DFT results

intermetallic Y5NiPb3 [P63/mcm, hexagonal], neutral Y antisite on the Pb site, 36-site supercell by hybrid DFT (HSE06) → DOS within ~0.4 eV of E_F 0.579 states/eV per atom